Compound	Symmetry	System	Functional	Result
Sn₈Rh₄LaCa₃	Cm	P = 1 GPa	r2SCAN	length of lattice vector a 8.757 Å; cell parameter along the b axis 14.89 Å; c-axis lattice parameter 5.899 Å; density 7.534 g/cm^3; nearest-neighbor distance averaged over all atoms 2.800 Å; distance from lanthanum to the closest atom in its first coordination shell 3.030 Å
CdZnMg₄O₆	C2	uniaxial strain ε = +2% along [010]	HSE06	length of lattice vector a 5.279 Å; cell parameter along the b axis 9.334 Å; c-axis lattice parameter 5.263 Å; density 5.042 g/cm^3; nearest-neighbor distance averaged over all atoms 2.084 Å; distance from cadmium to the closest atom in its first coordination shell 2.270 Å
Al₈PtCuGd₂Ge₄	C2/m	-	PBEsol	length of lattice vector a 20.67 Å; cell parameter along the b axis 4.135 Å; c-axis lattice parameter 7.155 Å; density 5.903 g/cm^3; nearest-neighbor distance averaged over all atoms 2.559 Å; β angle of the conventional unit cell 96.68 deg
InGa2BP4	Amm2	-	HSE06	length of lattice vector a 3.772 Å; cell parameter along the b axis 7.631 Å; c-axis lattice parameter 10.73 Å; density 4.184 g/cm^3; nearest-neighbor distance averaged over all atoms 2.197 Å